Simulation summary

Ag at the coincidence interface of Mo(110) with N-terminated WC-type TaN(0001) (most stable site, one solute atom per 1.05 nm², matched at 15:14 surface cells, rotated by 0.4°, TaN strained by 1.4% and -0.7%) was studied in r2SCAN meta-GGA (remark: an idealized interface, with no sites tried inside the TaN), where its shortest Ag-Mo distance from the solute equals 2.70 Å, its Bader charge of the Ag solute equals -0.65 e and its Voronoi volume of the Ag solute equals 16.6 Å³. Ca on Al's site next to a vacancy of Al in wurtzite AlN (P63mc) (net spin 1 μB at charge +1 and 0 μB at charge 0) was studied in DD-r2SCAN (remark: the same atoms are lower as another defect; such values missed their lab check), where its relaxation energy (charge +1, from the geometry of charge 0) equals 0.78 eV, its Huang Rhys factor (charge +1, from the geometry of charge 0) equals 13, its effective phonon energy (charge +1, along the +1/0 configuration coordinate) equals 50 meV, its relaxation energy (charge 0, from the geometry of charge +1) equals 0.90 eV, its Huang Rhys factor (charge 0, from the geometry of charge +1) equals 15 and its effective phonon energy (charge 0, along the +1/0 configuration coordinate) equals 53 meV. An ordered monolayer of the carboxylic acid C8H8O2 (R-COOH → RCOO* + H*, R = benzyl, H* on a surface anion) on uncovered (10-10) surface of hexagonal wurtzite-type ZnO (grafting density 2.98 molecules/nm², 1 per simulation cell) was studied in optB88-vdW on rev-vdW-DF2 geometries (remark: this kind of calculation missed its lab check; such changes were mostly too negative), where its change in work function on coating (the step in the vacuum level, with no band bending) equals -0.83 eV. AlCl2I surface species on a NiAl(100) slab with aluminum termination was studied in RPBE//rev-vdW-DF2 (remark: the same calculation in rev-vdW-DF2 missed its lab check on binding energies; some starts fell apart, so it may be short-lived), where its harmonic free energy of adsorption at 10 Pa (200 °C) equals -0.65 eV, its harmonic free energy of adsorption at 10 Pa (300 °C) equals -0.39 eV and its harmonic free energy of adsorption at 10 Pa (400 °C) equals -0.13 eV. A Hf atom (bonded to 6 O at 2.05 to 2.32 Å and 1 Si at 2.82 Å; 1.9 Å from the defect's centre; 1.0 Å into the monoclinic HfO2 from the interface) at an O vacancy (charge 0; 0.6 Å into the amorphous SiO2 from the interface) in a stack of monoclinic HfO2(001) on amorphous SiO2 was studied in PBEsol ΔSCF on HSE06 geometries (remark: atoms' shifts narrowly missed their lab check; one small model of the interface; the frozen core made Hf's shifts 21% too large in test molecules), where its core-level Hf 4f binding-energy shift (relative to the same atom without the defect) equals -0.02 eV, its initial-state part of the Hf 4f shift (relative to the same atom without the defect) equals 0.28 eV and its final-state (screening) part of the Hf 4f shift (relative to the same atom without the defect) equals -0.30 eV. One impact of a neutral 25 eV Xe atom on single-layer WSe2 (0° incidence (along the surface normal), flight line 0.51 Å from Se at the top and 1.48 Å from W 1.7 Å beneath the top, slab temperature 0 K, depth = distance below the highest host atom, negative if above) was studied in r2SCAN molecular dynamics (remark: one trajectory, not a mean), where its kinetic energy of the slab (at 1.3 fs) equals 0.00 eV, its kinetic energy of the slab (at 11.6 fs) equals 0.00 eV, its kinetic energy of the slab (at 22.3 fs) equals 0.01 eV, its kinetic energy of the slab (at 33.4 fs) equals 0.18 eV, its kinetic energy of the slab (at 46.1 fs) equals 3.48 eV and its kinetic energy of the slab (at 49.3 fs) equals 5.51 eV. Cd solute in TaSi2 (tantalum disilicide) (P6222) (Δμ_i ≤ 0 and vacancy E_f ≥ 0 as the only bounds on the rich limits, no limits from other compounds) was studied in PBEsol on r2SCAN geometries (remark: not checked against measurements), where its equilibrium activation energy of diffusion as an interstitial, from its most stable site (Ta-rich) equals 5.97 eV and its equilibrium activation energy of diffusion as an interstitial, from its most stable site (Si-rich) equals 5.10 eV. A Ga atom (with a share of the trapped electrons; neighbours O at 1.94, 1.95, 1.99 and 2.14 Å; nearest metal Ga at 2.44 Å; 1.71 Å from the defect) at an O vacancy with one H 3.0 Å away (charge -1; as H on metal; the missing O was bonded to 3 Ga; the metals nearest to the vacant site are Ga at 1.4 Å, Ga at 1.7 Å, Ga at 2.2 Å, Ga at 3.5 Å and Ga at 3.5 Å) in amorphous In-Ga oxide (In:Ga = 1:5) was studied in LAK ΔSCF on r2SCAN geometries (remark: not checked against measurements; a learned potential made the glass; metals trap two of the electrons, and in HSE06 such forms are almost never as stable as charge +1; includes a lasting rearrangement of the glass; without the cell's charged background, about 0.2 eV higher per unit of positive charge), where its core-level Ga 2p binding-energy shift (relative to its element's mean in the defect-free film) equals -0.53 eV. The ligand transfer F* + B(NMe2)3 → NMe2* + BF(NMe2)2, which hands NMe2 to a top Li atom (originally bonded to 5 F) on (100) surface of LiF (1.18 nm² surface cell) was studied in ωB97M-V//r2SCAN+rVV10 (remark: r2SCAN+rVV10 missed its lab check on barriers; a lower path may exist; a surface atom is also pulled from its site; the product has a lower form; the saddle may be that of another motion), where its overall barrier (largest rise from any state to a later one, desorption included) equals 3.74 eV. The band of the rock of CH3 bonded to Si (mixed with the antisymmetric Si-C stretch of CH3 bonded to Si; the 3rd highest in wavenumber of 3 such; one mode per cell) at the reacting site before the step O-H* + O-SiMe2(NMe2)* → (O)2SiMe2* + HNMe2 (earlier: SiMe2(NMe2)2 binds at O-H and loses NMe2 as HNMe2) on OH-terminated amorphous InGaZnO4 (6.9 OH nm⁻²) (cell area 1.2 nm²) was studied in DFT (PBEsol) (remark: not checked against measurements; one small patch, and a learned potential made the glass; rough, from few k-points), where its infrared intensity (per cell, summed over both in-plane directions) equals 31 km/mol. Within B3LYP-D4/C-PCM, the second activated complex formed as HF splits the germanium–silicon bond of Ge(SiH3)(OH)2-SiH3 (a cluster mimicking SiGe) in aqueous solution (2 further explicit waters, etchant at 1 mol/L, direct path with no adduct; at this point: 2 H transfers) is found to have a Ge-Si distance (bond to the leaving group) of 4.120 Å and a magnitude of the imaginary frequency of 240 cm-1. Vacancy-assisted lithium migration in IrSi (iridium monosilicide) (Pnma) (Si sublattice, paired with V_Si, lattice parameters b < a < c) was studied in optB86b-vdW on r2SCAN geometries (remark: not checked against measurements; activation energies built on it missed their lab check), where its migration barrier (along [010]) equals 0.78 eV, its upper bound on the migration barrier (in all three dimensions) equals 1.52 eV and its top of the highest hop in which the guest moves (above the lowest guest-vacancy pair) equals 0.16 eV. Within DFT (PBEsol), Ta in an interstitial site at the mixed dislocation with b = (1/2)⟨111⟩ and a 71° angle between line and Burgers vector in Ta (tantalum metal) (Im-3m) (b = 1/2⟨111⟩, line direction ⟨111⟩, slip plane (110), defect spacing of 8.5 Å along the line) is found to have a distance of its best site from the core's centre of 1.7 Å and an excess Voronoi volume of its best site in the clean core of 6.5 %. An ordered monolayer of the thiol C10H5F17S (R-SH → RS* + ½ H2, R = 1H,1H,2H,2H-perfluorodecyl) on bare Pd(111) surface was studied in BEEF-vdW on rev-vdW-DF2 geometries (remark: this kind of calculation missed its lab check; r2SCAN+rVV10's magnetism here may be an artefact), where its packing density with the lowest energy per molecule (out of 2.54, 3.05 and 3.81) equals 2.54 molecules/nm². Within r2SCAN with semicore states, an O atom (bonded to 4 Zn at 1.88 to 1.99 Å) (the lower in coupling of 2 such) in non-crystalline In-Zn oxide of metal composition In:Zn = 1:3 (quenched, defect-free, sample ID 6) (remark: such values missed their lab check; a learned potential made the glass) is found to have a quadrupole coupling C_Q of ¹⁷O of -1.47 MHz. Cleavage along a (111) plane doped with S at Cu sites in Cu (copper) (Fm-3m) (18.09 S atoms/nm² (1 per primitive in-plane cell), charge-neutral supercell, cleavage plane between atomic layers 2.06 Å apart, S in the crystal prior to cleavage) was studied in r2SCAN meta-GGA, where its Bader charge of S equals -0.24 e and its shortest S-Cu distance equals 2.417 Å. Within HSE06 + one-dimensional multiphonon theory, the hydrogen interstitial neighboring a tin-on-hafnium substitution in monoclinic hafnium dioxide (net spin moment: 0 μB for charge +1, 1 μB for charge 0) (remark: one charge is never the lowest (negative U); from an extrapolated curve; near or past the s-wave limit, so it only shows fast capture; such values missed their lab check badly, and real capture can be far faster) is found to have a direct multiphonon capture cross-section at 300 K (electron capture at charge +1) of 5.4e-13 cm², a direct multiphonon capture cross-section at 150 K (electron capture at charge +1) of 1.1e-12 cm², a direct multiphonon capture cross-section at 450 K (electron capture at charge +1) of 3.4e-13 cm², a direct multiphonon capture coefficient at 300 K (electron capture at charge +1) of 5e-06 cm³/s and an activation energy of the capture cross-section near 300 K (electron capture at charge +1) of -0.03 eV. Within rev-vdW-DF2, an ordered monolayer of the carboxylic acid C7H6O2 (R-COOH → RCOO* + ½ H2, R = phenyl) on bare WC(0001), ending in W (4.55 molecules per nm², 2 per cell) (remark: not checked against measurements) is found to have a reaction energy per molecule (from the uncoated surface and the gas, negative if favourable) of -2.39 eV, a reaction energy per area (from the uncoated surface and the gas, negative if favourable) of -10.9 eV/nm² and a work function of the uncoated surface of 5.12 eV. Within ωB97M-V/SMD//B3LYP-D4, the aqueous-phase reaction In(NH2)2(NH3)-NHIn(NH2)2(NH3) + H2O2 breaking the In-N bond but not the O-O bond of H2O2 (cluster model of InN) (with 3 extra explicit water molecules and 1 M etchant, route where the new group first attaches to the metal) (remark: this method missed its lab check; the change with temperature is unreliable; the metal has fewer neighbors than in many solids, so may react far more easily than its film; the metal may hold too few waters; ωB97M-V's barriers on metals are below measured ones; forms with a further bridge, which can be much lower, were left out) is found to have a Gibbs energy barrier at 80 °C (largest rise from the reactants or any minimum reached first) of 45.3 kJ/mol and a log10 of the Eyring rate per bond in s⁻¹ (80 °C, 1 mol/L of etchant) of 6.2. a supported Re_5 cluster on a single layer of MoTe2 (not reacted with the substrate) was studied in DFT (PBEsol) (remark: the same calculation in r2SCAN+rVV10 missed its lab check; rests on an intact structure that is metastable against reacting with the surface; the flat form isn't level), where its energy of the heaped or upright form less the flat-lying form equals -2.02 eV. The band of the bend of SiH bonded to three Si (4 modes per cell) at the reacting site after the step Si-H* + CoCp2 → Si-C5H5* + CoH(C5H5) on Si(100)-(2×1), with one H on each dimer atom (1.2 nm² cell) was studied in r2SCAN+rVV10 (remark: the product may have lower forms), where its harmonic wavenumber (intensity-weighted mean) equals 627 cm-1 and its harmonic wavenumber with D in place of H equals 461 cm-1. Ru impurity at the Σ9 (114)[1-10] symmetric tilt grain boundary in body-centered cubic W (A = 0.85 nm² per solute) was studied in RPBE (remark: the same calculation in r2SCAN missed its lab check), where its segregation energy from a substitutional site in bulk W (negative if bound) (most stable site) equals -1.37 eV. AlN (wurtzite), Sr content 8.33% and Si content 8.33% of cation sites (σ = 0, Al40Sr4Si4N48 SQS (one configuration), homogeneous P reversal, wurtzite → h-BN-like → inverted wurtzite) was studied in r2SCAN+rVV10 (remark: this method missed its lab check; real films switch at far lower fields), where its intrinsic coercive field from the path's steepest slope (forward) equals 37.9 MV/cm and its intrinsic coercive field from the path's steepest slope (backward) equals 38.5 MV/cm. Within rev-vdW-DF2//r2SCAN+rVV10, the reaction Mg-O-H* + ZrCl4 → Mg-O-ZrCl3* + HCl (next cycle's ligand exchange; following O-H* + MgCp2 → O-Mg(C5H5)* + CpH and then O-Mg(C5H5)* + H2O → O-Mg(OH)* + CpH; the grafted Mg is bonded to two O and one OH of the surface) on (101) surface of α-cristobalite SiO2 with 4.9 Q³ silanols per nm² (1.63 nm² supercell) (remark: r2SCAN+rVV10 missed its lab check on barriers; no saddle was found; other bonds change too; the reference surface relaxed to a lower form; the starting fragment isn't quite the equation's; the surface rearranged as it relaxed) is found to have an activation barrier (from the adsorbed state) of 1.81 eV. InAs (space group F-43m) doped with 5.6×10²⁰ cm⁻³ Ca occupying 3.12% of the In sublattice (neutral dopant repeated periodically, cell clamped at the dopant-free r2SCAN+rVV10 lattice, SO coupling ignored) was studied in TASK on r2SCAN geometries (remark: not checked against measurements), where its Fermi level below the valence band edge (undoped host with as many holes in jellium) equals 0.187 eV. The hydrogen interstitial neighboring a gallium vacancy in 3C-gallium(III) phosphide (charge -1, spin 1/2, about Cs symmetry, nucleus: Ga with 4 P at 2.34 to 2.39 Å, 5.83 Å from the atom with the most spin, mean of 2 alike) was studied in PBEsol on HSE06 geometries (remark: the isotropic part lacks core polarization), where its isotropic ⁶⁹Ga hyperfine coupling a equals 29.2 MHz and its axial ⁶⁹Ga hyperfine coupling b (A∥ = a + 2b) equals 4.75 MHz. gaseous Sb(OH) (name: hydroxoantimony) was studied in binary-encounter-Bethe (BEB) theory on G0W0 levels//ωB97X-D3(BJ) (remark: this method missed its lab check), where its peak total electron-impact ionization cross section equals 6.88 Å². Within PBE0-D3(BJ)/SMD//B3LYP-D4, the aqueous oxidation of the Si-Si bond of Si(NH2)3-SiH3 (a cluster model of silicon-rich nitride) by peracetic acid (extra explicit H2O: 3, etchant: 1 mol/L, reaction type: multistep oxidation) (remark: this method missed its lab check) is found to have a Gibbs energy of the reactant complex relative to the separated reactants (25 °C) of 6.2 kJ/mol, a Gibbs energy of the first transition state relative to the separated reactants (Si-O forms, 25 °C) of 34.3 kJ/mol, a Gibbs energy of the intermediate relative to the separated reactants (adduct, 25 °C) of -22.4 kJ/mol, a Gibbs energy of the second transition state relative to the separated reactants (2 Si-O bonds form, Si-Si breaks and O-O breaks, 25 °C) of -8.1 kJ/mol and a Gibbs energy of the product complex relative to the separated reactants (25 °C) of -581.2 kJ/mol. An In atom (neighbours O at 2.14, 2.14, 2.15, 2.19 and 2.22 Å; H at 2.06 Å; nearest metal In at 3.19 Å; 2.06 Å from the defect) at an O vacancy holding one H (charge +1; as H on metal; the missing O was bonded to 3 In; nearest metals In at 2.1 Å, In at 2.2 Å, In at 2.2 Å, In at 3.0 Å and In at 3.5 Å) in amorphous mixed oxide of indium, gallium and zinc in the atomic proportions 4:1:1 was studied in HSE06 on r2SCAN geometries (remark: such values missed their lab check, which had only other elements; a learned potential made the glass), where its quadrupole coupling C_Q of ¹¹⁵In equals 109 MHz and its field-gradient asymmetry η equals 0.66. an ordinary Ge–Ge bond in the vicinity of the interface of nitrided GeO2 with (001) germanium (1.1 Å into the Ge from interface 2, total charge 0, reaction: among the atoms of Ge-Ge + NH3, a step that breaks Ge-N, Ge-Ge and N-H and forms Ge-H, Ge-H, Ge-O and Ge-N) was studied in r2SCAN+rVV10 + transition-state theory with a kT/h prefactor (remark: one path at one site in one model; a more direct path may be much lower; an end point may not be fully relaxed; more than one step, with one saddle converged; not checked against measurements), where its log10 of the zero-point-corrected reverse rate per second (at 125 °C) equals 2.0 and its log10 of the zero-point-corrected reverse rate per second (at 400 °C) equals 6.7. Within r2SCAN molecular dynamics, the recoil ejection of AlCl from the surface of initially clean Al(100) with 3.1 Cl atoms added per nm² (kick along the outward normal to the group fragment of 1 Al and 1 Cl as a whole, which has 1 Al-Al and 2 Al-Cl bonds to the surface and whose Al lies 1.87 Å below the highest atom, 1.27 nm² cell at 0 K, one trajectory after a recoil of 5.009 eV) is found to have a greatest force pulling the fragment of 1 Al and 1 Cl back of 2.67 eV/Å, a rise of the fragment of 1 Al and 1 Cl at the greatest force of 0.96 Å, an angle of its flight from the normal (as the fragment of 1 Al and 1 Cl comes clear) of 39 degrees, a kinetic energy of its lateral motion (as the fragment of 1 Al and 1 Cl comes clear) of 0.05 eV, a kinetic energy of its rotation and vibration (as the fragment of 1 Al and 1 Cl comes clear) of 0.29 eV and a kinetic energy of the slab (as the fragment of 1 Al and 1 Cl comes clear) of 0.51 eV. Within RPBE//r2SCAN+rVV10, the etch step (*N)SiF3 + HF(g) → *NH + SiF4(g) (HF breaking the last Si-N back bond, with a neighbouring group of the surface as the proton's relay; once the site has reacted with 2 HF; the site also has a dative bond to *NH2) on β-Si3N4(10-10) with 4.5 NH2 and 4.5 NH per nm² (1.32 nm² cell) (remark: not checked against measurements) is found to have an adsorption energy before reaction (negative if bound) of -0.41 eV, a reaction energy (from the separated reactants to the separated products) of -1.07 eV, a reaction energy (from the separated reactants to the adsorbed products, before desorption) of -0.84 eV and a desorption energy of the gaseous product of -0.23 eV.